DFT results

HSE06 on r²SCAN+rVV10 geometries run on La/F co-substituted polar orthorhombic HfO2, La at 6.25% of the cation sublattice and F at 3.12% of the anion sublattice, stress-free, one quasi-random Hf30La2O62F2 cell (remark: not checked against measurements) finished: calculated energy band gap (counting any defect levels) = 6.04 eV
HSE06 + Boltzmann transport with a constant mean free path run on HfRuGe (P-62m), r2SCAN structure (remark: not checked against measurements) finished: transverse orbital magnetoresistance Δρ/ρ at Bλ = 100 T nm (averaged over three axes) = 1.2 %, transverse orbital magnetoresistance Δρ/ρ at Bλ = 1000 T nm (averaged over three axes) = 51 %, ordinary (orbital) longitudinal magnetoresistance averaged over three axes at a field–mean-free-path product of 100 T nm = 0.43 %, ordinary (orbital) longitudinal magnetoresistance averaged over three axes at a field–mean-free-path product of 1000 T nm = 12 %
transition-state theory on r²SCAN+rVV10 run on amorphous Al2O3 surface with an OH density of 7.2 nm⁻², reaction C6H5FN* + H* → FC6H4NH2 at a full inhibitor layer of FC6H4NH2 (bound by FC6H4NH2 + OH* → C6H5NF* + H2O; 3.6 per nm²), 1.11 nm² cell (remark: this method missed its lab check on layers' densities and losses; one patch of a glass that a learned potential made; the loss may only thin the layer; the slab has a lower form) finished: lg(r_net / s⁻¹) per site, competing pathways excluded, T = 150 °C = 3.6, lg(r_net / s⁻¹) per site, competing pathways excluded, T = 250 °C = 5.7, lg(r_net / s⁻¹) per site, competing pathways excluded, T = 350 °C = 6.9, lg(r_net / s⁻¹) per site, competing pathways excluded, T = 450 °C = 7.7
HSE06 (partly with r²SCAN force constants) + T-matrix and Boltzmann transport run on beta-Si3N4 (P63/m), Pt substitutional on Si, charge -4, Pt relaxed off the site, no free-carrier scattering, averaged over directions (remark: the same calculation in r2SCAN missed its lab check on dopants that give free carriers; the defect's scattering is probably a little low; this method makes the pure crystal's conductivity far too high) finished: phononic thermal conductivity at 300 K with 1 × 10¹⁷ defects per cubic centimeter = 202 W/(m K), κL at 300 K with 1 × 10¹⁸ defects/cm³ = 187 W/(m K), lattice thermal conductivity κl (300 K, 1e19 defects/cm³) = 124 W/(m K), 300 K lattice thermal conductivity at a defect density of 1E20 cm-3 = 43.0 W/(m K)
HSE06//r²SCAN+rVV10 run on silicon (111) surface, fully hydrogen-terminated with one H per top Si atom, after adsorbing 6.9 H per nm², removal of one surface atom as SiH2(g), 1.15 nm² cell (remark: not checked against measurements; a rebuilt layer, which a real surface needn't reach; an upper bound) finished: removal energy of the most easily removed site found, with surface species providing any ligands = 2.23 eV
r²SCAN+SOC + Boltzmann transport with a constant mean free path run on LaAg2Si2 (I4/mmm), r2SCAN structure (remark: the same calculation in r2SCAN missed its lab check) finished: Hall carrier density at 295 K from the absolute value of the average Hall coefficient = 1.57 ×10²² cm⁻³, Hall mobility at 295 K normalized to a 1 nm mean free path = 1.93 cm²/Vs
DFT-r2SCAN run on O vacancy plus 2 extra F atoms near the interface between (001)-oriented bixbyite In2O3 and an amorphous Al2O3 overlayer, 4.7 Å into the bixbyite In2O3 from interface 1 (remark: one site in one model; not checked against measurements) finished: binding energy (positive if bound) relative to 2 separate atoms of interstitial F 7.2 Å into the bixbyite In2O3 (Fermi level at the VBM of bixbyite In2O3) = 1.93 eV, binding energy (positive if bound) relative to 2 separate atoms of interstitial F 7.2 Å into the bixbyite In2O3 (Fermi level at mid-gap of bixbyite In2O3) = 4.16 eV, binding energy (positive if bound) relative to 2 separate atoms of interstitial F 7.2 Å into the bixbyite In2O3 (Fermi level at the CBM of bixbyite In2O3) = 4.16 eV
PBE0-D3(BJ)/SMD//B3LYP-D4 with no outer waters run on the aqueous conversion of [Ce(OH)3(H2O)3] (distorted octahedral, doublet) to [Ce(OH)3(H2O)2] (trigonal bipyramidal, doublet), balanced by liquid water (remark: not checked against measurements) finished: ΔG°(25 °C) = -2.7 kJ/mol
HSE06 on r²SCAN geometries run on cubic S1 Zn1 (F-43m), coherent twin boundary with (111) as the twin plane, a rotation twin finished: potential energy offset for electrons across the fault, cation-face side minus anion-face side = 0.015 eV
transition-state theory on RPBE//r²SCAN+rVV10 run on α-cristobalite SiO2(101) with 4.9 Q3 silanols (single Si-OH) per nm², reaction O-H* + B2H6 → O-B2H5* + H2 (first ligand exchange), 1.63 nm² cell (remark: r2SCAN+rVV10 missed its lab check on barriers; a lower path may exist; other bonds change too) finished: log rate (base 10, s⁻¹ per free site) with the gas at 1 Torr as the initial state, at 100 °C = -13.6, log rate (base 10, s⁻¹ per free site) with the gas at 1 Torr as the initial state, at 200 °C = -10.3, log rate (base 10, s⁻¹ per free site) with the gas at 1 Torr as the initial state, at 300 °C = -8.1, log rate (base 10, s⁻¹ per free site) with the gas at 1 Torr as the initial state, at 400 °C = -6.6
ωB97M-V//ωB97X-D3(BJ) run on dissociative electron attachment to gas-phase CH2I2 yielding CHI2⁻ + H (remark: not checked against measurements) finished: Eth (thermochemical, 0 K) = 2.21 eV
r²SCAN with semicore states run on amorphous In-Ga-Zn oxide (In:Ga:Zn = 2:3:1), In atom (bonded to 5 O at 2.05 to 2.36 Å), defect-free, quenched sample 1 (remark: such values missed their lab check, which had only other elements; a learned potential made the glass) finished: indium-115 quadrupolar coupling C_Q = -280 MHz
DFT-r2SCAN run on orthorhombic Si2 Ti1 (Cmcm), H interstitial migration, at the highest saddle for diffusion within the (010) plane, H next to 1 Ti and 3 Si (remark: rough, from a coarse k-mesh) finished: defect relaxation volume = 3.2 Å3
ωB97M-V//ωB97X-D3(BJ) run on gas-phase HfCl(NH2)2⁺ production via e⁻ + HfCl(NH2)3 → HfCl(NH2)2⁺ + NH2 + 2e⁻ (remark: not checked against measurements) finished: Eth (thermochemical, 0 K) = 11.07 eV
r²SCAN+rVV10//rev-vdW-DF2 run on HF(ads) on F-precovered Mo(110) with an F areal density of 7.1 × 10^14 cm⁻², 1.12 nm² cell (remark: the same calculation in rev-vdW-DF2 missed its lab check on clean surfaces; the layer rearranges into a higher form than its reference, and a lower one may exist; an adsorbed state may be short-lived) finished: binding energy to the surface (negative if bound) = -0.55 eV, adsorption energy relative to that on the clean surface (positive = destabilized) = -0.14 eV
PBE0-D3(BJ) run on gaseous Zr(allyl)(NMe2)3 finished: electric dipole moment = 0.75 D, E_HOMO = -5.61 eV, calculated HOMO-LUMO separation = 4.92 eV, ZPVE = 821.8 kJ/mol, molar entropy under standard conditions of pressure, 298 K = 609 J/(mol K), ω of the strongest IR band (harmonic) = 2958 cm-1
PBEsol ΔSCF on r²SCAN geometries run on bixbyite In2O3 (Ia-3), C on O's site next to F on O's site, charge +1, atom: In with 4 O at 2.16 to 2.26 Å, 1 C at 2.20 Å and 1 F at 2.44 Å, 2.2 Å from the defect (remark: such values missed their lab check, which had only other elements) finished: indium 3d core-electron binding energy minus its value at the same site in the defect-free lattice = 0.06 eV, In 3d core-level shift with respect to the site-averaged pristine bulk value = 0.03 eV
rev-vdW-DF2 run on the reaction IrO(chd)* → IrO* + chd* on Ir(111), chd: 1,3-cyclohexadiene finished: Ir-C bond length in the transition state (breaking bond) = 3.27 Å, ν_imag of the transition state (magnitude, slab frozen) = 73 cm-1, net Bader charge on the adsorbate in the activated complex = -0.52 e, ZPVE correction to the forward barrier height = -0.04 eV
r²SCAN+rVV10 run on hydroxylated monoclinic ZrO2(-111), with 4.5 bridging OH per nm², MoO2Cl2 adsorbed on a full inhibitor layer of aniline (bound by aniline + OH* → C6H6N* + H2O; 2.3 per nm²), 1.33 nm² cell finished: minimum interatomic distance between Mo of the adsorbed molecule and N of the inhibitor layer = 2.27 Å, minimum O(molecule)–Zr(surface) distance = 2.33 Å, minimum Mo(molecule)–O(surface) distance = 2.07 Å, precursor Mo height relative to the top of the undisturbed layer (highest heavy atom) = -1.7 Å, total Bader charge of the adsorbed molecule = -0.40 e
PBE0-D3(BJ)//ωB97X-D3(BJ) run on gaseous Ni(C2H4)(CO)2, name: dicarbonyl(ethylene)nickel (remark: not checked against measurements; the double hybrid and the other functionals disagree) finished: vertical IP = 7.99 eV, adiabatic ionization energy = 7.62 eV
HSE06-D3(BJ)//r²SCAN+rVV10 run on AlN(10-10) with full NH2 coverage of the surface Al sites and full H coverage of the surface N sites (one per site), reaction N-H* + SiH3(NiPr2) → N-SiH3* + HNiPr2 (first ligand exchange), 0.93 nm² cell (remark: not checked against measurements) finished: ΔE_ads before reaction (negative if bound) = -0.59 eV, overall reaction energy, from separated reactants to separated products = -0.31 eV, overall reaction energy at the best site found, separated reactants to separated products = -0.45 eV, ΔE_rxn from the separated reactants to the adsorbed products, prior to desorption = -0.67 eV, E_des of the gaseous product = 0.36 eV
transition-state theory on rev-vdW-DF2//r²SCAN+rVV10 run on amorphous InGaZnO4 with 6.9 OH per nm², MoO2Cl2 adsorbed on a full inhibitor layer of (dimethylamino)trimethylsilane (bound by SiMe3(NMe2) + H* → SiC3H9* + C2H7N; 3.4 per nm²), less one molecule per cell,, 1.16 nm² cell, gas at 10 Pa (remark: not checked against measurements; one patch of a glass that a learned potential made; the slab has a lower form; with estimated vibrations) finished: log10 of the equilibrium fractional coverage by the intact molecule at 400 °C, ignoring reactions = -5.6
ωB97M-V/SMD//B3LYP-D4 with 12 explicit outer waters run on aqueous [Co(C2H2O2S)(H2O)4], octahedral, quartet, ligand bound by 1 carboxyl O and 1 thiol S; ligand, in any protonation state: thioglycolate finished: total charge on the outer waters from IAO population analysis = 0.11 e
r²SCAN-D4//ωB97X-D3(BJ) run on dissociative electron ionisation of an isolated GeCl3I molecule into GeCl3⁺, atomic iodine and 2 outgoing electrons (remark: not checked against measurements) finished: Eth (thermochemical, 0 K) = 11.03 eV
r²SCAN with semicore states run on a-In–Ga–Zn–O with cation ratio In:Ga:Zn = 1:4:1, Zn atom (bonded to 5 O at 1.95 to 2.33 Å), defect-free, quenched sample 2 (remark: such values missed their lab check; a learned potential made the glass) finished: C_Q (e²qQ/h) of ⁶⁷Zn = -16.0 MHz
scalar-relativistic LDA run on free pair of neutral carbon and chromium atoms, lowest electronic state found, relative to the separate atoms (remark: not checked against measurements) finished: E_int at R = 0.8 Å = 51.98 eV, E_int at R = 0.9 Å = 26.49 eV, E_int at R = 1 Å = 12.41 eV, E_int at R = 1.1 Å = 4.404 eV, E_int at R = 1.2 Å = -0.246 eV, E_int at R = 1.3 Å = -2.888 eV
DFT-r2SCAN run on cubic Co1 Si2 (Fm-3m), Al substitutional on Si finished: point-defect relaxation volume from a 192-site supercell calculation = 3.3 Å3, nearest defect atom–Co distance = 2.37 Å, net atomic charge of the Al defect atom from Bader analysis = 2.20 e
B2GP-PLYP-D3(BJ)//ωB97X-D3(BJ) run on gas-phase dissociation Al(iBu)2 → Al(iBu) + iBu (remark: not checked against measurements) finished: bond dissociation energy at 0 K = 1.78 eV
rev-vdW-DF2 run on loss of one CH3C(CH2)CH3 ligand from Ru(CH3C(CH2)CH3)F4* to form RuF4* and CH3C(CH2)CH3* on aluminum-terminated RuAl(100) (remark: this method puts whole depositions too far uphill) finished: ΔEr (each adsorbed species calculated separately) = 0.42 eV
RPBE-D3//r²SCAN+rVV10 run on HF adsorbed on Si0.5Ge0.5(100)-(2×1), with one Cl on each dimer atom, coverage 0.82 per nm², intact (remark: not checked against measurements; one random arrangement of the alloy) finished: ΔE_ads (negative means binding) = -0.19 eV
DFT-r2SCAN run on cubic Al1 Ni1 (Pm-3m), under a constant hydrostatic pressure of 8 GPa, in tension along [100], other stresses relaxed, stress and strain counted from the hydrostatic state (remark: past the first instability in r2SCAN) finished: frequency of the softest non-translational phonon mode in a small supercell under 40% tensile strain (negative values denote imaginary modes) = 1.23 THz, frequency of the softest non-translational phonon mode in a small supercell under 42.5% tensile strain (negative values denote imaginary modes) = -1.60 THz, frequency of the softest non-translational phonon mode in a small supercell under 47.5% tensile strain (negative values denote imaginary modes) = -3.67 THz, frequency of the softest non-translational phonon mode in a small supercell under 55% tensile strain (negative values denote imaginary modes) = -5.52 THz
r²SCAN+rVV10 on rev-vdW-DF2 geometries run on bare Ru(0001), ordered monolayer of the carboxylic acid C13H10O2 (R-COOH → RCOO* + ½ H2, R = biphenyl-4-yl) (remark: not checked against measurements; a small difference, which magnifies errors) finished: reaction energy ΔEr per molecule inserted into the monolayer (from 3.17 to 3.97 molecules/nm², negative if downhill) = -2.8 eV, reaction energy ΔEr per molecule inserted into the monolayer (from 3.97 to 4.54 molecules/nm², negative if downhill) = -2.3 eV